According to vdW-DF-cx, SrCdYTaO6 (space group F-43m) has a me* of 0.81 m_0. According to r²SCAN, ordered Ga0.125Al0.875Sb0.25As0.75 (space group Pm) has a me* of 0.32 m_0. According to BEEF-vdW, C8H2Cl4O4 (space group C2/m) (at 3 GPa) has a me* of 2.45 m_0. At the LDA level, Ag3SO4F (space group P-43m) shows a me* of 0.40 m_0. According to SCAN, CaCdOS (space group P63mc) (+1.5% uniaxial strain along [0001], other dimensions held) has a me* of 0.28 m_0. At the r2SCAN+D3(BJ) level, C7H4Cl2O (space group P21) shows a me* of 3.11 m_0. According to r²SCAN, La2CdS4 (space group Fd-3m) has a me* of 0.28 m_0. According to HSE, Cs2HAuI6 (space group I4/mmm) has a me* of 0.73 m_0. According to HSE06+D3(BJ), C6H8As2 (space group P21/c) (at 8 GPa) has a me* of 0.59 m_0. At the LDA level, ordered W0.75Mo0.25O3 (space group Cm) (remark: doubtful) shows a me* of 0.32 m_0. At the HSE level, CdTlN3O6 (space group R3) shows a me* of 2.02 m_0. According to WC, Li2CaPbCl6 (space group R3) has a me* of 1.16 m_0.